crystal & space group & case & functional & remark & result & experimental value \\
\hline
Ge3Se3SnTe & Pm & - & DFT-LDA & - & calculated band gap 0.53 eV & - \\
CdI2-type hafnium(IV) selenide & - & - & PBE+D3(BJ) & doubtful: the gap is so narrow that the bands may be inverted & harmonic mean of the directional hole effective masses 0.370 m0 & - \\
GeSi2O6 & C2 & In substituting for Ge, 1 in 4 & DFT-LDA & - & cell parameter a 8.760 Å; lattice constant b 4.818 Å; unit-cell parameter c 5.484 Å; mean dopant-site bond length (CN = 4) 1.997 Å; volumetric strain based on volume per atom 2.851 % & - \\
iron tetraboride & Pnnm & (010) slab, 5.3 Å film & DFT (PBEsol) & doubtful & surface energy per unit area 4.10 J/m^2 & - \\
zincblende indium monophosphide & F-43m & Ge_In defect, 1 in 27 & SevenNet-l3i5 (machine-learned potential) & - & substitutional energy 0.51 eV & - \\
zinc-blende AlAs & F-43m & (110) surface, 8.1 Å film & DFT (PBEsol) & - & ionization potential (IP) 5.44 eV & AlAs (F-43m): ionisation energy = 6 eV \\
C2NbSi & P63mc & - & SevenNet-l3i5 (machine-learned potential) & - & isotropic shear modulus μ (Hill approximation) 65.13 GPa; Young's modulus (Voigt–Reuss–Hill average) 176.3 GPa; second-order elastic constant C11 310.0 GPa; second-order elastic constant C12 135.5 GPa; second-order elastic constant C13 148.2 GPa; second-order elastic constant C33 317.9 GPa & - \\
tungstia & Pmmn & under -1% of biaxial strain in the (100) plane & DFT (PBEsol) & - & cell parameter a 5.284 Å; lattice constant b 5.355 Å; unit-cell parameter c 3.875 Å & - \\
AuCuSn2 & R3 & neutral Va_Cu defect (site 3 of 3), 24-atom cell & revPBE & - & near-Fermi-level density of states (DOS, window half-width ≈ 0.4 eV) 0.373 states/eV per atom & - \\
GaInSSe & P-3m1 & sheet, 2 layers & PBE+D3 & - & ionization potential (IP) 5.85 eV & - \\
Al2CoRu & Fm-3m & neutral Va_Ru defect, 32-atom cell, from the pure elements & SevenNet-l3i5 (machine-learned potential) & - & formation energy E_f 1.28 eV & - \\
CuO4Sr2 & I4/mmm & (001) slab, 12.4 Å film & DFT (PBE) & - & average nearest-neighbour interatomic distance 2.119 Å; film thickness (nucleus to nucleus) 10.10 Å; shortest interatomic contact 1.946 Å & - \\